With r²SCAN + T-matrix and Boltzmann transport, we obtain for a H interstitial (H_{i}) in gallium antimonide (charge state -1, free-carrier scattering neglected, defect concentration 1 × 10²⁰ cm⁻³) (remark: this method missed its lab check on dopants that give free carriers; the defect's scattering is probably a little low) a reduction of the lattice thermal conductivity at 300 K of 50 % and an added thermal resistivity at 300 K of 28 m K/kW.
Calculations on the etch step Cl(g) → Cl (on its neighbour Si), with the surface's Ge-Si parted (the first reaction of Cl• near the Ge-Si dimer bond of (*Si)2(*SiCl)GeCl) on Cl-terminated Si0.5Ge0.5(100)-(2×1) surface with one Cl per dimer atom (near the site: one Si atom starts bonded to Cl at 2.04, Ge at 2.38, Ge at 2.39, Ge at 2.46 Å, 1.22 nm² cell) with rev-vdW-DF2//r²SCAN+rVV10 (remark: not checked against measurements; one random arrangement of the alloy; without the halogen atom's spin-orbit coupling) yield an adsorption energy before reaction (negative if bound) of -0.36 eV.
Calculations on transition state 2 of the SiF3-N(CH3)2 + HF2⁻ reaction in aqueous solution (Si–N scission, cluster model of SiCN) (3 further explicit waters, etchant at 1 mol/L, associative path; at this point: 2 H transfers) with ωB97M-V/SMD//B3LYP-D4 yield a Si-N Wiberg bond order (bond to the leaving group) of 0.62, an intrinsic atomic orbital charge on the central Si of 2.01 e and an intrinsic atomic orbital charge on the leaving N of -0.63 e.
Calculations on substitutional Ca on the Ga site next to substitutional Fe on the Ga site (Ca_{Ga}–Fe_{Ga}) in β-gallium oxide (space group #12) (charge +1, spin 3/2, on the Ga site with 6 O at a mean 2.00 Å and the Ga site with 6 O at a mean 2.00 Å, about C1 symmetry, nucleus: Ga with 6 O at 1.91 to 2.11 Å, 3.06 Å from the atom with the most spin) with DD-PBE0 on HSE06 geometries (remark: the ground state is unsure; the isotropic part lacks core polarization) yield an isotropic ⁶⁹Ga hyperfine coupling a of 6.94 MHz and an axial ⁶⁹Ga hyperfine coupling b (A∥ = a + 2b) of 0.92 MHz.
With ωB97M-V/SMD//B3LYP-D4, we obtain for the In(OH)2(H2O)-OZn(OH)(H2O)2 cluster (model of an In-, Ga-, Zn- or Sn-based oxide such as IGZO or ITO) undergoing In-O bond cleavage by HF2⁻ in aqueous solution (3 additional explicit waters, etchant concentration 1 mol/L, via initial coordination of the entering group to the metal) (remark: this method missed its lab check; the metal has fewer neighbors than in many solids, so may react far more easily than its film; the metal may hold too few waters; ωB97M-V's barriers on metals are below measured ones; forms with a further bridge, which can be much lower, were left out) a gas-phase electronic part of the Gibbs energy barrier at 25 °C of 41.1 kJ/mol, a continuum solvation part of the Gibbs energy barrier at 25 °C of -0.6 kJ/mol, a zero-point part of the Gibbs energy barrier at 25 °C of -5.5 kJ/mol, a thermal enthalpy part of the Gibbs energy barrier at 25 °C of -0.4 kJ/mol and an entropic (-TΔS) part of the Gibbs energy barrier at 25 °C of -0.3 kJ/mol.
Calculations on a free-standing ZrO2 slab (parent phase: polar orthorhombic Pca21, orientation: (100), cation layers: 6) (polar axis along c, 3 H2O adsorbed on each surface per 26 Å² cell) with r²SCAN on r²SCAN+rVV10 geometries (remark: the same calculation in r2SCAN+rVV10 missed its lab check; the bare film is only metastable) yield an energy change from the bare film (per H2O taken up, negative if favorable) of -1.076 eV.
Calculations on an Al atom (bonded to 3 O at 1.72 to 1.80 Å and 1 Al at 2.75 Å; 1.6 Å from the defect's centre; 0.4 Å into the amorphous Al2O3 from the interface) at an O vacancy (charge 0; 1.2 Å into the amorphous Al2O3 from the interface) in a stack of amorphous Al2O3 on amorphous In3GaZn2O8 with PBEsol ΔSCF on HSE06 geometries (remark: atoms' shifts narrowly missed their lab check; one small model of the interface; the frozen core made Al's shifts 12% off in test molecules) yield a core-level Al 2p binding-energy shift (relative to the same atom without the defect) of -0.44 eV, an initial-state part of the Al 2p shift (relative to the same atom without the defect) of 0.09 eV and a final-state (screening) part of the Al 2p shift (relative to the same atom without the defect) of -0.53 eV.
Calculations on subsurface N_i in ZrSi2(021) (Si termination) (axes c < a < b, the most weakly bound atom of an adsorbed layer of 4.9 N atoms/nm² (3 per cell), with the others left on the surface, most stable site up to 2.58 Å deep) with RPBE on rescaled rev-vdW-DF2 geometries (remark: the same calculation in rev-vdW-DF2 missed its lab check on pure metals) yield an energy relative to N on the surface of 0.18 eV.
Calculations on Mo(CH2CHCHCH2)(CH2CHCCH2)* → Mo(CH2CHCHCH2)* + CH2CHCCH2* on Mo(110) precovered with 8.0 O atoms/nm² (cell cross-section 1.12 nm^2) with r²SCAN+rVV10//rev-vdW-DF2 (remark: the same calculation in rev-vdW-DF2 missed its lab check on clean surfaces' barriers; the layer rearranges into a higher form than its reference, and a lower one may exist; DFT didn't follow the whole path) yield an activation barrier from the adsorbed reactant of 1.36 eV and a reverse activation barrier from the separately adsorbed products of 1.30 eV.
Calculations on a C atom (bonded to H and 2 O) of intact adsorbed HCOOH on chlorinated rutile TiO2(110), with 2.6 terminal Cl and 2.6 bridging Cl per nm² (coverage 0.87 per nm²) with r²SCAN ΔSCF on r²SCAN+rVV10 geometries (remark: not checked against measurements; less sure, as electrons probably drifted into a level that the hole pulls down) yield a core-level C 1s binding-energy shift (relative to C bonded to H and 2 O in gaseous HCOOH) of -0.24 eV and a final-state (screening) part of the C 1s shift (relative to C bonded to H and 2 O in gaseous HCOOH) of -2.22 eV.
With hybrid DFT (HSE06), we obtain for substitutional F on the O site next to substitutional Ti on the Hf site (F_{O}–Ti_{Hf}) in zircon-type hafnium silicate (charge 0, spin 1/2, about Cs symmetry, nucleus: F with 1 Si at 1.65 Å and 1 Hf at 2.23 Å, part of the defect, 2.77 Å from the atom with the most spin) (remark: in a test radical the isotropic part was over 25% off the all-electron value) a principal ¹⁹F hyperfine value (smallest in size) of 81.1 MHz, a principal ¹⁹F hyperfine value (middle in size) of 81.2 MHz, a principal ¹⁹F hyperfine value (largest in size) of 125 MHz and a core-polarization part of the isotropic ¹⁹F hyperfine coupling of -6.41 MHz.
Calculations on a Zn atom (bonded to 4 O; 2.40 Å from the defect) at interstitial H (charge -1; as a hydroxyl; nearest metals Zn at 2.4 Å, Ga at 2.5 Å, Ga at 2.6 Å, Zn at 2.6 Å and Ga at 2.9 Å) in amorphous Ga-Zn mixed oxide with a molar Ga-to-Zn ratio of 1:1 with LAK on r²SCAN geometries (remark: such values missed their lab check; a learned potential made the glass; metals trap two of the electrons; the sign means little, as η is near 1) yield a quadrupole coupling C_Q of ⁶⁷Zn of 16.3 MHz.
Calculations on the reaction Li* + F* + Hacnac(g) → Li(acnac)* + HF(g) (acnac = 4-iminopent-2-en-2-olate) at a top Li atom (originally bonded to 5 F) on LiF(100) (1.18 nm² cell) with rev-vdW-DF2//r²SCAN+rVV10 (remark: not checked against measurements) yield a reaction energy of the ligand's uptake of 1.45 eV.
With DFT (r2SCAN), we obtain for substitutional B on the Al site next to substitutional S on the N site (B_{Al}–S_{N}) in aluminum nitride (energetically preferred configuration in each charge state) (remark: not checked against measurements) a relaxation volume (charge +1, Fermi level at the valence band top) of 2.3 Å³, a relaxation volume (charge +1, Fermi level at the conduction band bottom) of 9.1 Å³, a slope of the formation energy with tensile biaxial strain in the (001) plane (charge +1, Fermi level at the valence band top) of 39 meV/%, a slope of the formation energy with tensile strain under uniaxial stress along [100] (charge +1, Fermi level at the valence band top, minimum over orientations) of -6 meV/% and a slope of the formation energy with tensile strain under uniaxial stress along [100] (charge +1, Fermi level at the valence band top, maximum over orientations) of 53 meV/%.
With optB88-vdW//rev-vdW-DF2, we obtain for Al(N(CH3)2)3 adsorbed on Al-terminated θ-CuAl2(001) precovered with 2.2 Me-amd per nm² (1.83 nm² cell, Me-amd: N,N'-dimethylacetamidinate) (remark: the same calculation in rev-vdW-DF2 missed its lab check on clean surfaces; the layer rearranges into a higher form than its reference, and a lower one may exist; the layer has a lower arrangement that the search missed) an adsorption energy (negative if bound) of -2.15 eV and a change in adsorption energy from the clean surface (positive if weaker) of 0.65 eV.
With r²SCAN+rVV10//rev-vdW-DF2, we obtain for the reaction Ru(cymene)(chd)* → Ru(cymene)* + chd* on Ru(10-15) precovered with 5.9 O per nm² (1.69 nm² cell, chd: 1,3-cyclohexadiene, cymene: p-cymene) (remark: the same calculation in rev-vdW-DF2 missed its lab check on clean surfaces' barriers; the barrier may be far too high, as the path may not begin at the reactant's lowest pose; the layer rearranges into a higher form than its reference, and a lower one may exist; the search may have missed a lower arrangement of the layer) an energy of the transition state relative to the gas-phase reactant of -3.04 eV and an energy of the transition state less that on the clean surface, both relative to the gas of 2.83 eV.
Calculations on fluorite CoSi2 Σ5 (310)[001] symmetric tilt grain boundary with Ru replacing Co (1.12 solute atoms/nm²) with DFT (r2SCAN) (remark: not checked against measurements; a lower structure may exist) yield a segregation energy from the same sort of site in bulk CoSi2 (negative if bound) (most stable site) of -1.34 eV.
With PBEsol on rescaled r²SCAN geometries, we obtain for cleavage through a sheet of Cl on N sites in the (100) plane of TiN (space group Fm-3m) (2.79 Cl per nm² or 1 per 4 primitive cells of the plane, neutral cell, cut between atomic planes 2.12 Å apart, with Ti and N outermost on both sides) (remark: not checked against measurements) a change in the relaxed work of separation per Cl atom (its segregation energy from the crystal to the new surface, negative if it embrittles) of -4.30 eV, a relative change in the relaxed work of separation (from the pure crystal's) of -65.4 % and a relaxed work of separation (both faces together) of 1.031 J/m².
With DFT (r2SCAN), we obtain for a Ga atom (bonded to 4 O; 2.45 Å from the defect) at interstitial H (charge +1; as a hydroxyl; nearest metals Ga at 2.5 Å, Zn at 2.5 Å, Zn at 2.8 Å, Ga at 3.0 Å and Zn at 3.3 Å) in amorphous Ga-Zn oxide (Ga:Zn = 1:2) (remark: such values missed their lab check; a learned potential made the glass; includes a lasting rearrangement of the glass) a quadrupole coupling C_Q of ⁷¹Ga of -15.7 MHz and a field-gradient asymmetry η of 0.57.
With transition-state theory on r²SCAN+rVV10, we obtain for the reaction N-Ti(NH2)2(NMe2)* + NH3 → N-Ti(NH2)3* + HNMe2 (co-reactant's ligand exchange; following N-H* + Ti(NMe2)4 → N-Ti(NMe2)3* + HNMe2 and then N-Ti(NMe2)3* + NH3 → N-Ti(NH2)(NMe2)2* + HNMe2 and then N-Ti(NH2)(NMe2)2* + NH3 → N-Ti(NH2)2(NMe2)* + HNMe2; the grafted Ti is bonded to one NH of the surface) on β-Si3N4(0001) with respective NH2 and NH surface densities of 6.0 and 6.0 nm⁻² (slab area 1.50 nm² per cell) (remark: this method missed its lab check on barriers) a log10 of the rate of crossing the barrier in s⁻¹ (from the gas at 1 Torr, per free site, 100 °C) of -3.2, a log10 of the rate of crossing the barrier in s⁻¹ (from the gas at 1 Torr, per free site, 200 °C) of -2.1, a log10 of the rate of crossing the barrier in s⁻¹ (from the gas at 1 Torr, per free site, 300 °C) of -1.3, a log10 of the rate of crossing the barrier in s⁻¹ (from the gas at 1 Torr, per free site, 400 °C) of -0.7, a log10 of the rate constant of crossing the barrier in s⁻¹ (from the adsorbed state, 100 °C) of 1.6 and a log10 of the rate constant of crossing the barrier in s⁻¹ (from the adsorbed state, 200 °C) of 4.0.
With DFT (r2SCAN), we obtain for an H atom (of a hydroxyl; nearest O at 1.004 and 1.60 Å; its O has In at 2.24 Å (which has 6 O), In at 2.28 Å (5 O), In at 2.33 Å (6 O)) at interstitial H (charge +1; as a hydroxyl; nearest metals In at 2.6 Å, In at 2.6 Å, In at 2.6 Å, In at 2.8 Å and In at 3.2 Å) in amorphous In-Ga mixed oxide with a molar In-to-Ga ratio of 3:1 (remark: such values missed their lab check, which had only other elements; a learned potential made the glass; includes a lasting rearrangement of the glass) a quadrupole coupling C_Q of ²H of 0.181 MHz and a field-gradient asymmetry η of 0.03.
Calculations on O interstitial in amorphous In-Ga-Zn-O (In:Ga:Zn = 2:3:1) (mean across sites) with HISS + transition-state theory with r²SCAN prefactors (remark: a learned potential made the glass; not checked against measurements; it may sooner change its charge at most sites; a lower hop is often missed) yield a log10 of the lowest-barrier hop's rate per second (charge 0, the O-O bond passes to another pair of O, at 100 °C) of -10.6, a log10 of the lowest-barrier hop's rate per second (charge 0, the O-O bond passes to another pair of O, at 250 °C) of -3.9 and a log10 of the lowest-barrier hop's rate per second (charge 0, the O-O bond passes to another pair of O, at 400 °C) of -0.1.
With r²SCAN+rVV10, we obtain for Fe-doped rocksalt GaN with 4.17% of the cation sites substituted (relaxed lattice parameters and positions (zero stress), one Ga46Fe2N48 SQS, no configurational averaging) (remark: not checked against measurements) a lattice constant a of 4.212 Å.
With hybrid DFT (HSE06), we obtain for Mg on B's site next to N on B's site in h-BN (space group P63/mmc) (at the measured lattice, charge +2, spin 1/2, about C1 symmetry, nucleus: N with 3 B at 1.44 to 1.46 Å, 2.41 Å from the atom with the most spin) a net p spin on the atom (in its PAW sphere) of 0.036 electrons.
With rev-vdW-DF2, we obtain for an ordered monolayer of the phosphonic acid C10H6F17O3P (R-PO(OH)2 → RPO3* + H2, R = 1H,1H,2H,2H-perfluorodecyl) on bare (111)-oriented aluminum surface (Γ = 2.42 molecules nm⁻², 1/cell) (remark: not checked against measurements) a work function of the uncoated surface of 4.27 eV.
Calculations on interstitially incorporated Ir in amorphous HfAl2O5 (q = 0, ensemble mean over amorphous models, lowest-energy site in each) with DD-PBE0 on r²SCAN geometries (remark: not checked against measurements; a learned potential made the glass; the glass settled further in some cells) yield a solution energy (against a free Ir atom) of -2.49 eV.
Calculations on Al(CH3)3* dissociation to Al(CH3)2* and CH3* on the Al-terminated Al3Ti(110) surface at a precoverage of 17.9 Ti nm⁻² (cell cross-section 1.4 nm^2) with harmonic transition-state theory on rev-vdW-DF2 (remark: this method missed its lab check on clean surfaces' barriers; the surface itself rearranges; the program warned about an electronic state; the layer rearranges into a lower form than its reference; no saddle was found on the path) yield a log10 of the backward rate constant in s⁻¹ (300 °C, per site at unit coverages) of 2.6.
Calculations on an intact Si–O bond near the interface of amorphous SiO2 on a β-Ga2O3(-201) substrate (1.7 Å into the amorphous SiO2 from interface 1, total charge 0, reaction: Si-O + H2 → Si-H + H-O) with RPBE (remark: one path at one site in one model; the bonds that change differ from those named; an end point may not be fully relaxed; the reactants have a lower arrangement; not checked against measurements) yield a reaction energy (final less initial state) of -0.41 eV.
Calculations on substitutional Rh on the Ge site (Rh_{Ge}) in rutile germanium dioxide (charge state -1) with DFT (r2SCAN) yield a Bader charge of O (mean over 6 atoms 2.0 Å from the defect's centre) of -1.21 e, a Bader charge of Ge (mean over 2 atoms 2.9 Å from the defect's centre) of 2.59 e, a Bader charge of O (mean over 4 atoms 3.3 Å from the defect's centre) of -1.29 e and a Bader charge of Ge (mean over 3 atoms 3.4 Å from the defect's centre) of 2.58 e.
Calculations on dmap dissociation from adsorbed Al(C2H5)2(dmap) on Al-terminated NiAl(100) (dmap: 1-dimethylamino-2-propoxide) with RPBE//rev-vdW-DF2 yield an activation barrier from the adsorbed reactant of 0.26 eV and an energy of the transition state relative to the gas-phase reactant of -0.16 eV.
Calculations on the removal of one surface atom as CCl(g) on diamond(100)-(2×1), with one H on each dimer atom, after replacing 7.9 H per nm² by Cl (1.01 nm^2 surface supercell) with RPBE//r²SCAN+rVV10 (remark: not checked against measurements; an upper bound) yield a removal energy (at the easiest site found, with any ligands taken from the surface) of 7.83 eV.
Calculations on a free-standing (100) film of 6 cation layers cut from β (C2/m) Ga2O3 (indexed on a 12.2 × 3.0 × 5.8 Å cell, 2×1 cell, bare, doped with 1 Sc for Ga per 35 Å² cell, dopants in the middle layers) with r²SCAN+rVV10 (remark: not checked against measurements; the k-mesh can miss a band edge) yield an ionisation energy (face with the higher vacuum level) of 7.35 eV, an ionisation energy (face with the lower vacuum level) of 7.19 eV, an electron affinity (face with the higher vacuum level) of 4.50 eV, an electron affinity (face with the lower vacuum level) of 4.34 eV and a theoretical band gap (counting any surface states) of 2.9 eV.